Computed values

[r²SCAN] ScFe5 (F-43m): elastic constant (C11) = 214 GPa, elastic constant (C12) = 93.0 GPa, elastic constant (C44) = 74.5 GPa